Calculated properties

harmonic transition-state theory on r2SCAN+rVV10//rev-vdW-DF2 gives the conversion of adsorbed 1,3-cyclohexadiene into cyclo[CH$_2$CHCHCHCHCH]* and H* on Ru(0001) precovered with 4.9 C$_2$H$_5$/nm² (1.02 nm² cell, chd: 1,3-cyclohexadiene) (remark: the same calculation in rev-vdW-DF2 missed its lab check on clean surfaces' barriers; the layer has a lower arrangement that the search missed; the layer rearranges into a higher form than its reference, and a lower one may exist; the search may have missed a lower arrangement of the layer; may be too fast, as any rise to the separated fragments isn't counted) a log10(k$_f$/s⁻¹) at 200 °C of 12.0, a log10(k$_f$/s⁻¹) at 300 °C of 12.3 and a log10(k$_f$/s⁻¹) at 400 °C of 12.4.